Relaxed structures from a DFT study of interstitial V at the perfect screw dislocation in Si (Fd-3m)

They can include metastable forms and reference structures, such as a clean host or a free molecule. Learned potentials proposed many of the starting structures, and made any amorphous part.

The defect in the dipole's cell (Si576V, charge -1, net moment 4 μB), relaxed in r2SCAN:
577
Lattice="20.3435 -18.8596 1.9249 19.8426 18.8596 -1.9245 0 0 15.3992" pbc="T T T"
Si 28.889 9.82 -0.946
Si 13.283 8.969 -0.711
Si 26.653 9.083 -0.725
Si 13.279 6.613 -0.637
Si 15.505 9.768 -0.566
Si 24.411 13.011 -0.575
Si 17.765 5.872 -0.465
Si 24.434 5.93 -0.524
Si 19.983 6.681 -0.451
Si 19.974 9.038 -0.497
Si 22.195 9.845 -0.535
Si 15.505 12.125 -0.54
Si 22.189 12.203 -0.486
Si 17.722 12.931 -0.453
Si 17.793 3.518 -0.321
Si 17.703 15.286 -0.321
Si 19.913 16.103 -0.294
Si 13.572 -0.452 0.05
Si 15.739 0.362 -0.028
Si 39.062 0.386 0.006
Si 19.846 18.455 -0.043
Si 5.591 0.441 0.082
Si 28.767 0.554 0.319
Si 24.645 -3.506 0.391
Si 13.506 -2.811 0.361
Si 5.481 2.785 0.359
Si 34.523 3.474 0.403
Si 26.866 -2.703 0.533
Si 32.306 2.655 0.537
Si 11.32 -3.7 0.647
Si 7.714 3.508 0.607
Si 11.307 -6.019 0.723
Si 7.708 5.882 0.701
Si 29.15 -6.678 0.829
Si 30.011 6.68 0.867
Si 30.02 9.037 0.934
Si 9.054 -6.682 1.049
Si 9.924 6.65 1.045
Si 9.926 9.012 0.963
Si 31.38 -5.946 1.158
Si 31.382 -3.592 1.23
Si 27.754 3.686 1.247
Si 27.76 6.007 1.178
Si 12.166 9.745 1.181
Si 25.542 9.86 1.244
Si 12.203 2.679 1.348
Si 14.409 5.843 1.337
Si 25.543 12.221 1.303
Si 6.762 -2.663 1.38
Si 16.633 6.64 1.433
Si 23.322 6.71 1.412
Si 16.628 8.995 1.377
Si 23.317 9.067 1.375
Si 18.847 9.804 1.427
Si 14.389 12.893 1.377
Si 4.543 -3.485 1.5
Si 33.596 -2.815 1.513
Si 25.569 2.794 1.536
Si 14.425 3.486 1.488
Si 21.103 5.904 1.484
Si 18.839 12.159 1.468
Si 21.056 12.967 1.462
Si 10.284 -0.548 1.604
Si 18.916 2.734 1.64
Si 21.127 3.547 1.62
Si 21.028 15.321 1.604
Si 33.539 -0.469 1.838
Si 23.34 -0.38 1.926
Si 2.192 0.415 1.909
Si 12.405 0.355 1.883
Si 18.988 0.384 1.915
Si 25.507 0.435 1.862
Si 35.74 0.354 1.92
Si 16.782 -0.431 1.96
Si 6.67 -0.339 2.03
Si 19.155 -16.122 2.184
Si 21.365 -15.306 2.204
Si 21.283 -3.539 2.208
Si 16.835 -2.784 2.188
Si 21.346 -12.951 2.335
Si 19.091 -6.7 2.339
Si 21.31 -5.894 2.348
Si 14.622 -3.588 2.292
Si 23.494 -2.724 2.254
Si 35.659 2.699 2.273
Si 4.356 3.574 2.287
Si 16.881 -12.219 2.38
Si 23.564 -12.148 2.408
Si 16.876 -9.861 2.428
Si 23.566 -9.791 2.439
Si 19.098 -9.056 2.383
Si 14.633 -5.943 2.424
Si 14.658 -13.022 2.475
Si 25.792 -6.63 2.507
Si 10.154 -2.771 2.514
Si 12.413 -9.087 2.631
Si 25.786 -8.985 2.573
Si 12.418 -6.739 2.635
Si 28.042 -3.499 2.564
Si 31.16 3.483 2.578
Si 28.029 -5.865 2.689
Si 8.81 2.867 2.655
Si 31.153 5.849 2.712
Si 28.793 0.57 2.792
Si 8.706 0.561 2.932
Si 28.892 9.834 2.911
Si 7.934 -5.863 3.04
Si 11.057 5.848 3.04
Si 32.519 -6.77 3.091
Si 30.272 -2.814 3.137
Si 28.911 2.873 3.087
Si 26.66 9.082 3.145
Si 7.946 -3.495 3.157
Si 11.059 3.482 3.181
Si 13.285 6.626 3.224
Si 26.659 6.727 3.158
Si 13.281 8.984 3.155
Si 24.44 5.932 3.332
Si 15.509 9.766 3.288
Si 22.191 9.839 3.314
Si 15.506 12.118 3.314
Si 24.408 13.001 3.268
Si 34.722 -3.615 3.425
Si 17.756 5.867 3.384
Si 19.976 6.676 3.397
Si 19.97 9.032 3.352
Si 22.186 12.196 3.362
Si 17.719 12.934 3.402
Si 36.928 -2.793 3.545
Si 3.393 -2.718 3.484
Si 15.564 2.698 3.473
Si 17.781 3.511 3.526
Si 24.461 3.576 3.462
Si 17.694 15.291 3.536
Si 22.25 2.767 3.565
Si 19.903 16.105 3.563
Si 26.778 -0.33 3.738
Si 3.234 -0.378 3.826
Si 36.887 -0.44 3.799
Si 32.522 0.346 3.846
Si 15.606 0.356 3.832
Si 22.308 0.418 3.845
Si 39.086 0.381 3.846
Si 19.824 18.455 3.843
Si 13.38 -0.458 3.933
Si 20.114 -0.401 3.866
Si 5.4 0.437 3.903
Si 30.409 -0.601 3.976
Si 22.488 -16.094 4.105
Si 18.03 -15.346 4.145
Si 17.957 -3.569 4.127
Si 20.17 -2.754 4.106
Si 24.648 -3.484 4.236
Si 13.492 -2.803 4.211
Si 5.468 2.795 4.212
Si 18.007 -12.989 4.283
Si 24.685 -12.932 4.336
Si 20.226 -12.18 4.271
Si 20.223 -9.822 4.31
Si 22.445 -9.016 4.35
Si 15.759 -6.726 4.336
Si 22.443 -6.656 4.297
Si 17.977 -5.924 4.259
Si 34.518 3.481 4.259
Si 13.539 -12.24 4.446
Si 15.759 -9.083 4.369
Si 24.666 -5.848 4.389
Si 26.869 -2.663 4.35
Si 32.303 2.667 4.407
Si 26.908 -12.151 4.504
Si 13.54 -9.887 4.509
Si 26.91 -9.796 4.515
Si 11.259 -3.524 4.461
Si 7.654 3.685 4.495
Si 11.266 -5.898 4.56
Si 7.668 6.004 4.567
Si 29.147 -6.686 4.68
Si 30.023 6.652 4.704
Si 29.14 -9.044 4.757
Si 9.928 9.027 4.814
Si 30.021 9.016 4.773
Si 9.05 -6.664 4.908
Si 9.92 6.669 4.891
Si 31.402 -6.03 4.99
Si 31.409 -3.713 5.042
Si 27.8 5.901 5.033
Si 27.815 3.536 5.116
Si 12.16 9.771 5.051
Si 25.532 9.872 5.093
Si 6.771 -2.694 5.202
Si 12.213 2.648 5.227
Si 14.409 5.829 5.19
Si 16.628 8.994 5.231
Si 23.313 9.066 5.225
Si 25.531 12.226 5.157
Si 14.388 12.887 5.231
Si 4.55 -3.502 5.34
Si 14.433 3.467 5.345
Si 21.098 5.905 5.332
Si 16.632 6.636 5.287
Si 23.316 6.709 5.26
Si 18.85 9.802 5.277
Si 18.845 12.159 5.317
Si 21.064 12.97 5.311
Si 33.6 -2.852 5.351
Si 25.592 2.789 5.387
Si 21.038 15.327 5.449
Si 8.688 0.532 5.454
Si 18.91 2.735 5.484
Si 21.122 3.55 5.465
Si 33.658 -0.506 5.686
Si 6.568 -0.371 5.735
Si 18.975 0.383 5.734
Si 25.726 0.449 5.703
Si 16.784 -0.435 5.759
Si 23.492 -0.365 5.776
Si 35.812 0.348 5.773
Si 2.188 0.413 5.814
Si 12.3 0.324 5.878
Si 19.157 -16.128 6.035
Si 16.829 -2.785 6.027
Si 21.369 -15.316 6.053
Si 14.618 -3.594 6.137
Si 21.302 -3.526 6.062
Si 23.521 -2.71 6.112
Si 35.656 2.688 6.122
Si 4.352 3.574 6.143
Si 21.351 -12.959 6.185
Si 16.881 -12.214 6.232
Si 19.101 -9.05 6.236
Si 19.099 -6.693 6.193
Si 21.32 -5.883 6.2
Si 14.659 -13.019 6.335
Si 23.57 -12.154 6.259
Si 16.879 -9.856 6.28
Si 23.566 -9.797 6.288
Si 14.633 -5.948 6.264
Si 25.793 -9.013 6.417
Si 12.409 -6.73 6.436
Si 25.791 -6.65 6.352
Si 28.011 -3.494 6.386
Si 30.33 -0.559 6.438
Si 8.819 2.755 6.361
Si 31.14 3.482 6.442
Si 12.408 -9.087 6.451
Si 28.013 -5.861 6.532
Si 10.164 -2.881 6.507
Si 31.141 5.85 6.573
Si 10.266 -0.576 6.783
Si 28.891 9.815 6.751
Si 7.917 -5.86 6.899
Si 30.257 -2.853 6.861
Si 11.041 5.847 6.881
Si 32.503 -6.737 6.978
Si 7.916 -3.495 7.036
Si 28.939 2.757 7.028
Si 11.028 3.479 7.003
Si 26.655 6.722 6.968
Si 13.282 8.968 6.999
Si 26.657 9.072 6.973
Si 13.278 6.612 7.068
Si 15.505 9.767 7.14
Si 24.412 13.01 7.127
Si 17.765 5.873 7.237
Si 24.439 5.926 7.173
Si 19.983 6.681 7.25
Si 19.975 9.037 7.204
Si 22.196 9.843 7.165
Si 15.505 12.123 7.168
Si 22.19 12.202 7.215
Si 17.722 12.929 7.249
Si 34.717 -3.627 7.273
Si 3.413 -2.719 7.326
Si 15.583 2.703 7.331
Si 24.457 3.571 7.304
Si 36.915 -2.793 7.406
Si 22.244 2.765 7.405
Si 17.794 3.519 7.379
Si 17.701 15.285 7.38
Si 19.91 16.103 7.407
Si 32.327 0.307 7.49
Si 22.3 0.413 7.643
Si 13.571 -0.453 7.749
Si 3.368 -0.376 7.684
Si 20.091 -0.403 7.688
Si 36.838 -0.444 7.697
Si 26.764 -0.333 7.747
Si 15.737 0.361 7.671
Si 39.036 0.38 7.72
Si 19.84 18.455 7.658
Si 5.593 0.443 7.784
Si 20.162 -2.754 7.949
Si 28.925 0.553 7.888
Si 22.482 -16.092 7.967
Si 18.025 -15.347 7.994
Si 17.949 -3.564 7.973
Si 18.007 -12.991 8.132
Si 20.226 -12.181 8.117
Si 22.447 -6.657 8.147
Si 17.969 -5.92 8.107
Si 24.666 -3.489 8.09
Si 13.505 -2.812 8.061
Si 5.483 2.787 8.06
Si 34.486 3.454 8.104
Si 24.687 -12.929 8.196
Si 20.224 -9.824 8.158
Si 15.753 -9.081 8.22
Si 22.446 -9.016 8.198
Si 15.749 -6.724 8.186
Si 24.671 -5.851 8.237
Si 26.89 -2.671 8.23
Si 32.261 2.615 8.249
Si 13.525 -12.226 8.298
Si 11.32 -3.701 8.346
Si 7.715 3.511 8.307
Si 26.903 -12.127 8.403
Si 13.525 -9.863 8.355
Si 26.909 -9.776 8.392
Si 11.307 -6.02 8.422
Si 7.71 5.887 8.4
Si 29.144 -6.661 8.527
Si 29.143 -9.026 8.609
Si 30.012 6.669 8.559
Si 30.019 9.028 8.629
Si 9.055 -6.686 8.747
Si 9.925 6.657 8.744
Si 9.925 9.022 8.66
Si 31.36 -5.892 8.844
Si 31.338 -3.509 8.922
Si 27.767 3.65 8.928
Si 27.767 5.979 8.874
Si 12.158 9.774 8.876
Si 25.546 9.852 8.942
Si 12.204 2.678 9.048
Si 14.41 5.842 9.038
Si 25.545 12.215 9.002
Si 6.763 -2.663 9.08
Si 16.633 6.642 9.135
Si 23.325 6.706 9.108
Si 16.628 8.998 9.082
Si 23.319 9.064 9.074
Si 18.848 9.803 9.128
Si 14.379 12.909 9.077
Si 4.544 -3.486 9.2
Si 33.586 -2.845 9.187
Si 25.573 2.791 9.234
Si 14.426 3.485 9.189
Si 21.106 5.902 9.182
Si 18.84 12.159 9.168
Si 21.057 12.967 9.162
Si 10.285 -0.549 9.304
Si 18.919 2.733 9.337
Si 21.13 3.545 9.316
Si 21.029 15.321 9.302
Si 33.432 -0.516 9.502
Si 23.365 -0.38 9.619
V 30.812 -0.221 9.579
Si 2.189 0.417 9.609
Si 12.405 0.354 9.583
Si 18.991 0.383 9.605
Si 25.538 0.436 9.565
Si 35.643 0.365 9.623
Si 16.785 -0.433 9.655
Si 6.675 -0.338 9.729
Si 19.145 -16.126 9.889
Si 21.359 -15.308 9.906
Si 21.288 -3.539 9.907
Si 16.835 -2.786 9.885
Si 21.344 -12.951 10.036
Si 19.091 -6.702 10.038
Si 21.31 -5.894 10.047
Si 14.622 -3.59 9.991
Si 23.501 -2.724 9.952
Si 35.625 2.709 9.981
Si 4.357 3.577 9.985
Si 16.869 -12.229 10.08
Si 23.564 -12.144 10.108
Si 16.871 -9.868 10.127
Si 23.57 -9.784 10.139
Si 19.094 -9.06 10.082
Si 14.632 -5.945 10.122
Si 14.642 -13.036 10.176
Si 25.804 -6.611 10.208
Si 10.155 -2.772 10.214
Si 12.412 -9.091 10.328
Si 25.791 -8.97 10.272
Si 12.417 -6.742 10.334
Si 28.063 -3.447 10.261
Si 31.125 3.476 10.29
Si 28.041 -5.826 10.391
Si 8.812 2.869 10.354
Si 31.138 5.845 10.415
Si 8.709 0.563 10.632
Si 28.893 9.829 10.607
Si 7.935 -5.866 10.739
Si 11.058 5.851 10.737
Si 32.501 -6.731 10.778
Si 30.245 -2.604 10.844
Si 28.738 0.543 10.803
Si 28.876 2.857 10.812
Si 13.278 8.996 10.846
Si 26.663 9.071 10.843
Si 7.946 -3.497 10.856
Si 11.06 3.484 10.88
Si 13.284 6.634 10.92
Si 26.663 6.713 10.855
Si 24.44 5.93 11.032
Si 15.505 9.778 10.988
Si 22.193 9.837 11.012
Si 15.498 12.134 11.015
Si 24.409 13 10.965
Si 34.711 -3.596 11.126
Si 17.759 5.865 11.083
Si 19.978 6.674 11.095
Si 19.972 9.031 11.051
Si 22.188 12.195 11.061
Si 17.717 12.938 11.098
Si 36.92 -2.788 11.241
Si 3.395 -2.718 11.182
Si 15.566 2.696 11.171
Si 17.783 3.509 11.223
Si 24.459 3.575 11.158
Si 17.694 15.295 11.229
Si 22.249 2.766 11.262
Si 19.905 16.107 11.259
Si 3.239 -0.377 11.521
Si 26.711 -0.367 11.496
Si 36.848 -0.434 11.483
Si 15.608 0.354 11.529
Si 22.301 0.415 11.528
Si 39.061 0.383 11.533
Si 19.825 18.457 11.525
Si 13.382 -0.46 11.631
Si 20.109 -0.404 11.556
Si 5.404 0.438 11.599
Si 32.418 0.416 11.62
Si 22.489 -16.093 11.803
Si 18.01 -15.353 11.846
Si 17.956 -3.571 11.825
Si 20.168 -2.756 11.802
Si 24.642 -3.496 11.94
Si 13.492 -2.804 11.909
Si 5.47 2.797 11.91
Si 17.997 -12.994 11.982
Si 24.687 -12.928 12.034
Si 20.219 -12.185 11.969
Si 20.219 -9.826 12.009
Si 22.441 -9.02 12.049
Si 15.756 -6.729 12.034
Si 22.439 -6.662 11.996
Si 17.975 -5.926 11.957
Si 34.503 3.502 11.97
Si 13.527 -12.245 12.147
Si 15.754 -9.086 12.068
Si 24.661 -5.855 12.091
Si 26.864 -2.69 12.067
Si 32.274 2.725 12.142
Si 26.911 -12.144 12.203
Si 13.534 -9.891 12.207
Si 26.915 -9.787 12.213
Si 11.259 -3.526 12.16
Si 30.286 -0.476 12.161
Si 7.656 3.687 12.192
Si 11.266 -5.9 12.258
Si 7.67 6.007 12.265
Si 29.153 -6.667 12.375
Si 30.012 6.656 12.407
Si 29.144 -9.029 12.454
Si 9.93 9.032 12.509
Si 30.016 9.018 12.475
Si 9.05 -6.667 12.606
Si 9.922 6.672 12.587
Si 31.396 -5.964 12.676
Si 31.403 -3.624 12.715
Si 27.79 5.903 12.748
Si 12.16 9.785 12.739
Si 27.792 3.537 12.839
Si 25.532 9.871 12.788
Si 6.772 -2.695 12.9
Si 12.214 2.649 12.925
Si 14.409 5.831 12.885
Si 16.628 8.995 12.927
Si 23.313 9.066 12.924
Si 25.531 12.226 12.854
Si 14.383 12.917 12.932
Si 4.551 -3.503 13.038
Si 14.434 3.468 13.042
Si 21.098 5.904 13.031
Si 16.633 6.636 12.983
Si 23.316 6.71 12.958
Si 18.849 9.803 12.974
Si 18.843 12.161 13.013
Si 21.063 12.971 13.009
Si 33.599 -2.802 13.054
Si 25.572 2.785 13.092
Si 21.038 15.328 13.146
Si 8.689 0.533 13.153
Si 18.91 2.733 13.183
Si 21.121 3.549 13.163
Si 6.569 -0.371 13.433
Si 33.639 -0.449 13.393
Si 18.974 0.382 13.429
Si 25.642 0.44 13.409
Si 16.783 -0.436 13.457
Si 23.433 -0.374 13.48
Si 2.19 0.415 13.503
Si 35.81 0.364 13.468
Si 12.302 0.324 13.577
Si 19.154 -16.127 13.729
Si 21.368 -15.316 13.749
Si 16.828 -2.786 13.726
Si 14.617 -3.595 13.836
Si 21.292 -3.532 13.761
Si 23.507 -2.719 13.81
Si 35.666 2.705 13.816
Si 4.353 3.573 13.84
Si 21.349 -12.96 13.882
Si 16.879 -12.209 13.932
Si 19.099 -9.05 13.934
Si 19.095 -6.695 13.892
Si 21.314 -5.888 13.899
Si 14.656 -13.005 14.037
Si 23.569 -12.155 13.957
Si 16.877 -9.853 13.979
Si 23.566 -9.799 13.987
Si 14.632 -5.949 13.963
Si 25.794 -9.016 14.117
Si 12.408 -6.731 14.136
Si 25.79 -6.654 14.052
Si 28.013 -3.506 14.101
Si 8.82 2.756 14.06
Si 12.405 -9.088 14.151
Si 28.017 -5.87 14.238
Si 10.164 -2.881 14.207
Si 31.115 3.502 14.17
Si 31.129 5.866 14.28
Si 10.267 -0.576 14.482
Si 7.918 -5.861 14.597
Si 30.27 -2.913 14.621
Si 30.42 -0.598 14.565
Si 11.041 5.848 14.578
Si 32.503 -6.719 14.657
Si 7.916 -3.496 14.735
Si 11.029 3.479 14.701
Si 26.646 6.737 14.671
Si 28.906 2.762 14.769
Si 34.715 -3.586 14.979
Si 3.412 -2.719 15.023
Si 15.582 2.704 15.03
Si 24.448 3.575 15.008
Si 36.925 -2.785 15.101
Si 22.236 2.766 15.108
Si 32.451 0.326 15.331
Si 3.365 -0.376 15.379
Si 20.072 -0.404 15.394
Si 26.661 -0.377 15.423
Si 36.876 -0.436 15.373
Si 22.272 0.414 15.352
Si 20.157 -2.755 15.65
Si 22.484 -16.092 15.662
Si 18.034 -15.339 15.69
Si 17.945 -3.565 15.673
Si 18.01 -12.985 15.829
Si 20.229 -12.18 15.815
Si 22.44 -6.664 15.846
Si 17.967 -5.921 15.807
Si 24.687 -12.931 15.894
Si 20.223 -9.824 15.857
Si 15.751 -9.08 15.92
Si 22.444 -9.02 15.897
Si 15.748 -6.724 15.886
Si 24.662 -5.864 15.936
Si 13.521 -12.224 16.002
Si 26.903 -12.131 16.102
Si 13.523 -9.861 16.057
Si 26.909 -9.781 16.091
Si 29.146 -9.039 16.309
